| Compound | Space group | Case | Method | Remark | Result | experimental value |
|---|---|---|---|---|---|---|
| Nb2CdC | R-3m | - | GGA-PBEsol | - | ωln 21.1 meV; clean-limit London penetration depth 66 nm; superconducting coherence length in the clean limit 1353 nm; λ × mean-squared phonon energy 347 meV²; defect-free depairing current density jdp 2 MA/cm² | - |
| TaVO5 | Pnma | - | r²SCAN | - | net magnetization 0.00 μB per atom | - |
| Sc2ZrS4 | C2/m | - | r²SCAN | - | average C_abs/V of a small sphere in water (λ = 700–1350 nm) 22.6 μm² per μm³; average C_abs/V of a small sphere in water (λ = 400–700 nm) 12.9 μm² per μm³ | - |
| KCu2Se2 | I4/mmm | - | GGA-PBEsol | - | net magnetization 0.00 μB per atom | - |
| Cs2Mo3As3 | P-6m2 | - | GGA-PBEsol | - | average linear CTE at 300 K from full quasi-harmonic PBEsol calculations 20.4 ppm/K; PBEsol percentage of the other modes' thermal expansion cancelled at 300 K by phonons that stiffen on expansion 0.0 %; adiabatic compression heating coefficient at 300 K calculated with PBEsol 11.0 K/GPa | - |
| Cs2Au2Cl5 | I-42m | - | rev-vdW-DF2 | - | net magnetization 0.00 μB per atom | - |
| Zr3Ta2Ir3S | P6_3/mcm | - | a learned potential, at 300 K with vibrations, on a structure that the potential relaxed and DFT didn't | - | finite-temperature volume V at 300 K (MLIP, vibrations included) 17.40 Å³ per atom | - |
| Cs2Na3(CN2)2(N3) | Fmm2 | - | GGA-PBEsol | - | atomic volume 16.1 Å³ per atom | - |
| KBe2Sb2 | I4/mmm | - | phonons alone in PBEsol, at 300 K | - | electronic mean free path ℓ at T = 300 K 8.1 nm | - |
| FeZrTe | F-43m | - | r²SCAN | - | ε∞ 18.61; minimum optical vibrational frequency 200 1/cm; highest zone-centre vibrational frequency including the LO shift 318 1/cm; average transverse effective charge of iron -6.47 e; maximum refractive index n over all polarization directions 4.31 | - |
| rutile manganous fluoride | - | - | r2SCAN+U | without scattering by spins | largest principal value of the r2SCAN+U BTE lattice thermal conductivity tensor at 300 K 9.17 W/m-K; average lattice thermal conductivity of the isotopically pure crystal at 300 K (BTE, r2SCAN+U) 7.27 W/m-K; BTE-calculated LTC along the a axis at 300 K using r2SCAN+U 6.32 W/m-K; lattice contribution to the thermal conductivity along b at 300 K (Peierls–Boltzmann equation, r2SCAN with a Hubbard U correction) 6.32 W/m-K; phonon thermal conductivity in the c direction at 300 K from the BTE with r2SCAN+U force constants 9.17 W/m-K | thermal conductivity = 7.7 W/(m K) (single crystal, along a, 300 K) |
| Ca2MgCu2 | Immm | - | BEEF-vdW | - | atomic volume 24.0 Å³ per atom | - |
| Al2UO6 | P4_2/mnm | - | r²SCAN | - | ρ 6.71 g/cm3; signed distance to the hull of all other phases (positive above) 55 meV atom⁻¹; E_coh 6.52 eV atom⁻¹ | - |
| Li3Ba2F7 | P-421m | - | r²SCAN | without LO-TO splitting | highest-frequency Γ mode without LO–TO splitting 603 1/cm | - |
| delafossite LuAgO2 | R-3m | - | r2SCAN+rVV10 | - | atomic volume 15.4 Å³ per atom | - |
| In2(TeO3)3 | Pnma | - | r²SCAN | - | ρ 6.13 g/cm3; signed distance to the hull of all other phases (positive above) -29 meV atom⁻¹; E_coh 4.04 eV atom⁻¹ | - |
| ZnBeSi2O6 | R-3 | - | HSE | - | calculated E_gap 6.07 eV | - |
| M-neodymium orthotantalate | - | - | r2SCAN, quasi-harmonic to first order | - | average linear CTE at 300 K (r2SCAN) 9.0 ppm/K; mean linear CTE (300–1000 K, r2SCAN) 10.0 ppm/K; r2SCAN Grüneisen parameter γ at 300 K 1.58; r2SCAN thermal pressure coefficient at 300 K 3.78 MPa/K | linear thermal expansion coefficient = 9.87 10⁻⁶/K (fergusonite, dilatometry) |
| Ti4Nb2O13 | C2/c | - | an independent-particle absorption spectrum (r2SCAN, shifted to HSE06's gap) | - | 589 nm birefringence 0.109; refractive index at 589 nm 2.48; calculated offset of the absorption edge above Eg 0.38 eV | - |
| Be2GeF6 | C2 | - | r2SCAN+rVV10 | without LO-TO splitting | highest-frequency Γ mode without LO–TO splitting 889 1/cm | - |
| Ba3PbS4 | Pm-3m | - | r2SCAN+rVV10 | - | atomic volume 31.1 Å³ per atom | - |
| matlockite-type calcium hydride bromide | - | - | HSE | - | calculated minimum direct band gap 5.19 eV | - |
| CsOH | Cmc21 | - | G0W0 with spin-orbit coupling | - | calculated E_gap 6.73 eV | - |
| SrLa4Ti4O15 | P321 | - | r2SCAN, of the electrons alone, at long wavelengths | - | RI 2.361; Δn 0.096 | - |
| beta-trimagnesium diarsenide | P-3m1 | - | a calculation of effective masses (r2SCAN on HSE06's structure, without spin-orbit coupling) | - | average hole effective mass (r2SCAN) 0.32 m_e; electron density-of-states effective mass 0.72 m_e; electron effective mass in the lightest direction 0.25 m_e; maximum directional electron effective mass 0.34 m_e; vertical energy gap from the conduction band edge to the next band up 3.73 eV; DOS effective mass md* for holes 0.60 m_e | - |
| Dy2BiN | P4/nmm | - | r²SCAN | 4f moments left out | net magnetization 0.00 μB per atom | - |
| Tb4Si3O12 | I-43d | - | r²SCAN | - | ρ 6.09 g/cm3 | - |
| Ca6SnN2Se | P4/mmm | - | r²SCAN | - | atomic volume 22.4 Å³ per atom | - |
| Ba2CuSi | P6_3/mmc | - | GGA-PBEsol | - | ωln 9.5 meV; clean-limit London penetration depth 97 nm; superconducting coherence length in the clean limit 192 nm; relative spread of the superconducting gap Δk across the Fermi surface 124 %; λ × mean-squared phonon energy 151 meV² | - |
| KAlSiO4 | I-4 | - | r²SCAN | - | E_f -3.00 eV atom⁻¹ | KAlSiO4 (kaliophilite): formation enthalpy = -2121.9 kJ/mol (298.15 K) |
| dithallium tritelluride | Immm | - | r²SCAN | - | ρ 7.45 g/cm3; signed distance to the hull of all other phases (positive above) 9 meV atom⁻¹; E_coh 2.42 eV atom⁻¹ | Tl2Te3 (monoclinic, Cc): density = 7.988 g/cm³ (X-ray density, X-ray diffraction) |
| K2Cu5P3 | R3m | ion: Cu, by: vacancy | the learned potential PET-MAD (on structures that it relaxed and DFT didn't) | - | vacancy-mediated Cu migration barrier (MLIP) 0.16 eV | - |